Computed values

We ran r²SCAN-D4//ωB97X-D3(BJ) on the gas-phase dissociative electron attachment e⁻ + Zr(MeCp)2Me(OMe) → Zr(MeCp)2(OMe) + CH3⁻ (remark: not checked against measurements) and found that its minimum energy thermochemically required for the reaction at 0 K is 2.43 eV.

We ran optB88-vdW//rev-vdW-DF2 on Ni(C<sub>2</sub>H<sub>4</sub>)Cl adsorbed on the Al/Ni-terminated NiAl(110) surface (remark: the same calculation in rev-vdW-DF2 missed its lab check) and found that its formation energy ΔE<sub>f</sub> with respect to solid nickel and gaseous CH<sub>4</sub>, HCl and H<sub>2</sub> is 0.54 eV.

We ran HSE06 ΔSCF on r²SCAN geometries on a Ga atom (neighbours O at 1.83, 1.83, 1.83 and 1.92 Å; nearest metal In at 2.93 Å) in a-InGaZnO<sub>4</sub> obtained at a quenching rate of 3 K ps⁻¹ (no defects, quench #7) (remark: not checked against measurements; a learned potential made the glass) and found that its ΔBE(Ga 2p) relative to the Ga mean in the defect-free film is 0.36 eV.

We ran PBEsol ΔSCF on r²SCAN+rVV10 geometries on a C atom (bonded to H, O and 2 C) of intact adsorbed iPrOH on bare Ru(0001) (coverage 0.99 per nm²) (remark: not checked against measurements) and found that its core-level C 1s binding-energy shift (relative to C bonded to H, O and 2 C in gaseous iPrOH, after adding the adsorbate-free surface's work function) is -0.94 eV.

We ran r²SCAN+rVV10 on Ta_4 on unpassivated Si(100) p(2×2) (buckled-dimer reconstruction) (lowest-energy structure found, unreacted with the surface) (remark: this method missed its lab check; an atom lies within the surface; the flat form isn't level) and found that its E<sub>f</sub>/atom, referenced to the bulk metal is 1.02 eV and its cohesive energy per atom of the adsorbed cluster, including its bonding to the surface, vs. free atoms (positive = bound) is 7.28 eV.

When the reaction MoOF5* + H2 → MoHOF4* + HF on amorphous HfO<sub>2</sub> (6.7 OH/nm²) after dissociative adsorption of MoF<sub>6</sub> to MoF<sub>5</sub>* and F* (one surface O transferred to Mo in the relaxed product) (1.19 nm² supercell, gas pressure 10 Pa) is calculated with transition-state theory on rev-vdW-DF2//r²SCAN+rVV10 (remark: not checked against measurements; a higher saddle may lie on the way; an unconfirmed saddle; one patch of a glass that a learned potential made; the precursor's own reaction is doubtful; with estimated vibrations), the log10(r<sub>net</sub> / s⁻¹) per site at 150 °C, competing reactions neglected is -13.1, the log10(r<sub>net</sub> / s⁻¹) per site at 250 °C, competing reactions neglected is -9.8, the log10(r<sub>net</sub> / s⁻¹) per site at 350 °C, competing reactions neglected is -7.6 and the log10(r<sub>net</sub> / s⁻¹) per site at 450 °C, competing reactions neglected is -6.0.

We ran r²SCAN+rVV10 on W(CO)<sub>6</sub> adsorbed on amorphous Si<sub>3</sub>N<sub>4</sub> with 4.3 NH<sub>2</sub> and 4.3 NH per nm² (molecular adsorbate, areal density 0.86 nm⁻²) (remark: not checked against measurements; one small patch, and a learned potential made the glass; the surface is metastable, as it has a lower form; at best metastable, as a reacted form is lower in r2SCAN+rVV10) and found that its energy of adsorption, negative when adsorption is favorable is -0.58 eV.

We ran r2SCAN on an In atom (neighbours O at 2.07, 2.10, 2.17, 2.19 and 2.44 Å; nearest metal Ga at 3.13 Å; 2.13 Å from the defect) at an O vacancy (charge +1; the missing O was bonded to 1 In and 2 Ga; nearest metals Ga at 1.8 Å, In at 2.1 Å, Ga at 2.6 Å, Ga at 3.4 Å and Ga at 3.7 Å) in amorphous mixed oxide of indium, gallium and zinc in the atomic proportions 2:3:1 (remark: not checked against measurements; a learned potential made the glass; this method's Ga and In couplings were 30 to 70% too small in two measured radicals; the isotropic part lacks core polarization; this form is never the stable one in HSE06) and found that its A<sub>iso</sub>(¹¹⁵In) is 1597 MHz, its weakest principal hyperfine coupling to the indium-115 nucleus is 1552 MHz, its intermediate-magnitude principal value of the ¹¹⁵In hyperfine tensor is 1559 MHz and its largest-magnitude principal value of the ¹¹⁵In hyperfine tensor is 1681 MHz.

We ran HISS on a regular O atom near the interface of amorphous Al2O3 on β-Ga2O3(-201) (3.1 Å into the amorphous Al2O3 from interface 1, total charge +1, reaction: O-H → H on another O, sought towards the channel's middle) (remark: one path at one site in one model; not checked against measurements) and found that its E<sub>a</sub> (forward) is 0.23 eV, its E<sub>TS</sub> − E<sub>FS</sub> is 0.23 eV and its E<sub>FS</sub> − E<sub>IS</sub> is -0.01 eV.

When gaseous SnClI3 (name: chlorotriiodotin) is calculated with ωB97M-V//ωB97X-D3(BJ), the I 5p AO contribution to the ionized MO (vertical ionization) is 99 % and the √⟨r²⟩ of the orbital emptied upon vertical ionization is 2.2 Å.

We ran PBE0-D3(BJ) on the gas-phase reaction Cu(acac)(PMe3) → Cu(acac) + PMe3 (acac: acetylacetonato) and found that its r(Cu-P), leaving ligand, reactant geometry is 2.122 Å, its overall Wiberg-Mayer bond order between the leaving ligand and the rest of the complex is 0.55, its relaxed force constant of the breaking bond is 174 N/m, its sum of Bader atomic charges over the leaving ligand in the reactant is 0.22 e and its ΔE<sub>elec</sub> for dissociation into unrelaxed fragments is 207 kJ/mol.

When the ruthenium–tungsten neutral-atom pair in isolation (different orbitals for different spins, lowest state found) is calculated with scalar-relativistic ωB97M-V (remark: unlike r2SCAN's), the net number of unpaired spins at a separation of 0.6 Å is 2.

We ran HSE06-D3(BJ)//r²SCAN+rVV10 on the etch step (*O)2SiF2 + HCl(g) + H2O(g) → (*O)SiClF2 + *OH + H2O(g) (HCl breaking the Si-O back bond, with H2O as the proton's relay) on α-quartz SiO<sub>2</sub>(0001) slab at a geminal hydroxyl coverage of 9.7 OH/nm² (periodic slab with a lateral area of 1.44 nm²) (remark: r2SCAN+rVV10 missed its lab check on barriers; a better way to the gas may need less; a higher saddle may lie on the way; a lower adsorbed state, with the proton already passed, may exist; the saddle covers only a later part of the step) and found that its overall energy barrier (largest increase from any state to a subsequent one, including desorption) is 1.72 eV.

When the silicon–antimony neutral-atom pair in isolation (lowest state found, E(AB) − E(A) − E(B)) is calculated with scalar-relativistic ωB97M-V (remark: not checked against measurements), the potential energy of interaction with the atoms 1.3 Å apart is 34.37 eV, the potential energy of interaction with the atoms 1.4 Å apart is 22.53 eV, the potential energy of interaction with the atoms 1.5 Å apart is 14.15 eV, the potential energy of interaction with the atoms 1.6 Å apart is 8.230 eV, the potential energy of interaction with the atoms 1.8 Å apart is 1.322 eV and the potential energy of interaction with the atoms 2 Å apart is -1.598 eV.

When randomly distributed substitutional S on C sites in tungsten carbide in P-6m2, #187 (2.9 defects per 100 lattice sites, i.e. 6% of the C sublattice) is calculated with r²SCAN on PBEsol geometries, the N(E<sub>F</sub>) is 0.10 states/(eV atom).

When the reaction OMe* → H2C=O* + H* (ligand's decomposition on a metal; following MeOH → OMe* + H) on uncovered Mo(110) surface (1.12 nm² slab cell) is calculated with r²SCAN+rVV10, the TS bond length of the C–H bond that is cleaved is 1.55 Å and the lower bound on the size of the imaginary frequency along the reaction coordinate at the TS is 1015 cm-1.

When the gas-phase DEA channel MnO(OH)<sub>2</sub> + e⁻ → MnO(OH) + OH⁻ is calculated with PBE0-D3(BJ)//ωB97X-D3(BJ) (remark: not checked against measurements), the minimum energy thermochemically required for the reaction at 0 K is 1.56 eV.

When a Mo atom (in F5Mo; bonded to 5 F, and to O of the surface) of reacted MoF6 (split into F5MoO (with O from the slab, on Ti) and F (on Ti)) on OH-terminated anatase TiO<sub>2</sub>(001) (4.7 terminal OH nm⁻²) (θ = 0.78 nm⁻²) is calculated with r²SCAN on r²SCAN+rVV10 geometries (remark: the real surface's full reconstruction is left out; other products may be lower), the initial-state Bader charge of Mo (no core hole) is 3.02 e.

When an O atom (bonded to 3 In and 1 Ga at 1.88 to 2.23 Å) in amorphous mixed oxide of indium, gallium and zinc in the atomic proportions 5:1:3 (no defects, quench #3) is calculated with LAK on r²SCAN geometries (remark: such values missed their lab check; a learned potential made the glass), the nuclear quadrupole coupling constant C_Q of ¹⁷O is -2.23 MHz.

We ran LAK + a wind-force scattering model on the exchange of a solute Cu atom with a neighboring Nb vacancy in niobium in Im-3m, #229 (jump vector (0.5, 0.5, 0.5) in fractional coordinates, jump length 2.86 Å) (remark: the same calculation in r2SCAN missed its lab check; its sign is often wrong in transition metals) and found that its electron-wind coefficient K = Z*<sub>wind</sub> ρ for current along the jump (negative for a push along the electron flow) is 54 micro-ohm cm.

We ran binary-encounter-Bethe (BEB) theory on Hartree-Fock orbitals with an ωB97M-V threshold on gaseous PH(NMe2) (name: (dimethylamido)hydridophosphorus) (remark: not checked against measurements) and found that its maximum of the total ionization cross section σ<sub>ion</sub>(E) for electron collisions is 11.7 Å² and its energy of the electron-impact ionisation cross-section maximum is 70 eV.

When the germanium–thallium neutral-atom pair in isolation (lowest-energy state found, classical scattering from the repulsive branch, Tl incident on Ge at rest, as a function of laboratory energy) is calculated with scalar-relativistic r²SCAN (remark: not checked against measurements), the stopping cross section due to elastic nuclear collisions at 381 eV is 718 eV Å², the stopping cross section due to elastic nuclear collisions at 1144 eV is 1410 eV Å², the stopping cross section due to elastic nuclear collisions at 3814 eV is 2670 eV Å² and the stopping cross section due to elastic nuclear collisions at 11442 eV is 4420 eV Å².

We ran HSE06 on interstitial H in amorphous In-Ga-Zn oxide (In:Ga:Zn = 2:1:3) (162-atom sample no. 5, Fermi level at the conduction band minimum, against ½H2) (remark: a learned potential made the glass; not checked against measurements) and found that its lowest defect formation energy over all sites, charge state +1 is -1.38 eV, its minimum formation energy across sites in the -1 charge state, excluding non-hydride configurations at -1 is 0.53 eV and its minimum formation energy across sites in the -1 charge state (O–H configuration with two electrons trapped nearby) is 0.35 eV.

We ran r2SCAN on a Ga atom (bonded to 4 O; 2.97 Å from the defect) at an O vacancy holding one H (charge +1; as H on metal; the missing O was bonded to 2 Ga and 2 Zn; nearest metals Zn at 1.8 Å, Zn at 2.0 Å, Ga at 2.5 Å, Zn at 3.0 Å and Ga at 3.0 Å) in amorphous Ga-Zn-O with Ga:Zn = 1:1 (remark: not checked against measurements; a learned potential made the glass; without the cell's charged background, about 0.2 eV higher per unit of positive charge; with the core hole its sign may differ) and found that its initial-state Ga 1s core-level binding energy shift relative to the Ga average in the defect-free film is 0.12 eV and its initial-state chemical shift of the Ga 1s XPS binding energy from the same atom's defect-free value is 0.32 eV.

We ran r²SCAN-D4//ωB97X-D3(BJ) on the gas-phase reaction Al(CH3)3 + SiF(OSiH3)3 → Al(CH3)2F + Si(CH3)(OSiH3)3 (second reactant: a molecular model of a fluoride; surface modeled: silica) (remark: not checked against measurements) and found that its molar reaction enthalpy Δ<sub>r</sub>H at T = 298 K is -53.5 kJ/mol.

When Lu-substituted polar orthorhombic ZrO<sub>2</sub> with Lu on 6.25% of cation sites and 1.56% of the O sites vacant to compensate it ((111) film, -2% epitaxial strain, one Zr<sub>30</sub>Lu<sub>2</sub>O<sub>63</sub> SQS supercell) is calculated with r²SCAN+rVV10, the ECN(Lu) is 6.4, the mean bond distance of Lu to its bonded neighbours is 2.204 Å, the ECN(Zr) is 6.7, the mean bond distance of Zr to its bonded neighbours is 2.130 Å, the ECN(O) is 3.4 and the mean bond distance of O to its bonded neighbours is 2.133 Å.

We ran ωB97M-V/C-PCM//B3LYP-D4 on the water-induced splitting of the Si–N linkage of Si(NH<sub>2</sub>)<sub>2</sub>F-NHSiH<sub>3</sub> (a molecular model of silicon nitride) in aqueous media (pure water, 4 explicit water molecules added, via the associative pathway) (remark: this method missed its lab check; ωB97M-V's Si-N barriers are far below those from measured etch rates) and found that its maximum Gibbs energy rise from the reactants or any minimum to a later transition state at 25 °C is 63.2 kJ/mol and its log10 of the Eyring rate constant per bond (s⁻¹) in pure water at 25 °C is 1.7.

When bond cleavage in MoO(NH<sub>3</sub>)Cl<sub>3</sub>* yielding MoO(NH<sub>2</sub>)Cl<sub>3</sub>* and H* on the Mo/N-terminated (001) facet of β-phase Mo<sub>2</sub>N is calculated with RPBE//rev-vdW-DF2 (remark: this method puts whole depositions too far uphill), the reaction energy at infinite separation of the adsorbed species is -0.09 eV.

When a substitutional Fe dopant (FeGe) in germanium-I (spin magnetic moments of 2 and 3 μB in charge states 0 and -1, respectively, metastable in charge state -1) is calculated with DD-r²SCAN (remark: the spin is unsure; may be a broken-symmetry spin state; depends on the cell's size), the configuration-coordinate difference ΔQ between the q = 0 and q = -1 equilibrium geometries is 2.12 amu^½ Å and the maximum ionic displacement between the 0 and -1 charge states is 0.07 Å.

When MoO2Br2 adsorbed on a full inhibitor layer of butanethiol (bound by BuSH → C4H9S* + ½ H2; 5.6 per nm²) on pristine TiN(100) (1.78 nm² supercell, gas pressure 10 Pa) is calculated with transition-state theory on rev-vdW-DF2//r²SCAN+rVV10 (remark: not checked against measurements; the reference layer relaxed to a lower form; with estimated vibrations), the lg θ<sub>eq</sub> for molecular adsorption at 400 °C, with no reactions considered is -11.5.

We ran ωB97X-D3(BJ) on gaseous GaHEt⁺ (singlet, cation of: ethylhydridogallium) and found that its zero-point energy is 1.967 eV.

When gaseous SiO (name: silicon monoxide) is calculated with B2GP-PLYP-D3(BJ)//ωB97X-D3(BJ) (remark: not checked against measurements; more diffuse functions might bind the anion more), the EA_ad is 0.05 eV and the first VDE of the corresponding monoanion is 0.07 eV.